DFT results

hexagonal Al5 Cu1 Ir1 (No. 187)
functional: SevenNet-0 (machine-learned potential)
E$_{form}$: -0.3 eV per atom

tetragonal CrNbO$_{4}$ (chromium orthoniobate) (No. 109)
functional: DFT-PBE
density ρ: 5.229 g cm⁻³
nearest-neighbor distance averaged over all atoms: 1.946 angstrom
lattice parameter along the a axis: 6.643 angstrom
cell length c: 6.013 angstrom
Cr-site bond length averaged over the 6 nearest neighbours: 2.000 angstrom

hexagonal Al1 O4 Si1 Tl1 (No. 173)
functional: MS2
calculated band gap E$_{g}$: 4.4 eV

tetragonal Nb1 O5 W1 (No. 107), at 8 gigapascals
functional: PET-OMat-S (machine-learned potential)
volume: 18 Å³ per atom

rhombohedral ordered GaP$_{0.75}$Sb$_{0.25}$ (No. 160), using the In$_{4}$P$_{3}$Sb cell parameters
functional: DFT-PBEsol
calculated band gap E$_{g}$: 0.0 eV

zinc-blende beryllium monosulfide
functional: PET-OMat-S (machine-learned potential)
polycrystalline longitudinal sound velocity: 8.738 km s⁻¹
polycrystalline transverse sound velocity: 5.257 km s⁻¹
elastic Debye temperature θ$_{D}$: 709.7 K

Pb2ZrSnO6 (Cm)
functional: DFT (r2SCAN)
E$_{form}$: -2.2 eV per atom

Li2SbVO6 (R-3)
functional: PET-MAD-S 1.6 (machine-learned potential)
elastic modulus C$_{44}$: 120.7 GPa
Poisson's ratio (Voigt–Reuss–Hill average): 0.233
polycrystalline longitudinal sound velocity: 7.935 km s⁻¹
polycrystalline transverse sound velocity: 4.680 km s⁻¹
elastic Debye temperature θ$_{D}$: 724.1 K

Fe3CoPt4 (C2/m), +1% uniaxial strain along [001]
functional: DFT-PBEsol
calculated band gap E$_{g}$: 0.0 eV

monoclinic Ge1 Mo3 Nb1 Si3 (No. 6)
functional: DFT-PBEsol
volume: 15 Å³ per atom

tetragonal SiO$_{2}$ (silicon(IV) oxide) (No. 136), using the GeO$_{2}$ cell parameters
functional: DFT-PBE
remark: doubtful
bulk elastic modulus: 66 GPa
measured: unstrained SiO2 (phase not stated): bulk modulus 37.8 GPa (298 K, crystalline, molar volume 22.69 cm3)

Rb2AgSbCl6 (Fm-3m), -1.2% biaxial strain in the (111) plane
functional: DFT (r2SCAN)
directional harmonic mean hole mass ⟨1/m$_{h}$*⟩⁻¹: 0.380 mₑ
total energy per atom referenced to zero strain: 1.078 meV per atom
average in-plane stress (tensile positive): -0.426 GPa